DFT results

The removal of one surface atom as SiF2(g) on initially bare Si(100), with buckled dimers (p(2×2)), after adsorbing 8.5 F per nm² (1.18 nm² cell) was studied in HSE06//r²SCAN+rVV10 (remark: not checked against measurements; a rebuilt layer, which a real surface needn't reach; an upper bound), where its energy of removal at the most favourable site found, using surface ligands where any are needed equals 2.91 eV.